First-principles data

Crystal & Symmetry & System & Theory & Electronic density of states D(E$_F$) per atom of the conducting material [states/(eV atom)] \\
\hline
Ru & P63/mmc & free-standing 2.99 nm thick (0001) film, 14 atomic layers, with 7.9 H atoms/nm² adsorbed in an ordered layer on the top face & r2SCAN & 0.923 \\